ordered CdHf0.5Ti0.5O3 [R3, No. 146], ε_[0001] = +1.5%, uniaxial by DFT-HSE06 => theoretical E_gap 4.57 eV
ordered In0.75Ga0.25Se [R3m, No. 160], (0001) biaxial strain, ε = +1% by HSE06+D3 => theoretical E_gap 1.01 eV
CuMo4Ti [F-43m, No. 216] by DFT (LDA) => theoretical E_gap 0.00 eV
double perovskite AgAsCl6Cs2, constrained to the Cs2AgSbCl6 lattice by DFT-HSE06 => theoretical E_gap 2.22 eV
SrLi2O2 [I41/amd] by LDA+U => theoretical E_gap 3.09 eV
Fe8MnPt [Cmmm, No. 65] by DFT-r2SCAN => theoretical E_gap 0.00 eV
Be4FeGe [F-43m, No. 216] by DFT (LDA) => theoretical E_gap 0.00 eV
Ca5Pt4 [C2/m, No. 12], (001) plane strained biaxially by +2.25%, remaining dimensions unchanged by DFT-r2SCAN => theoretical E_gap 0.00 eV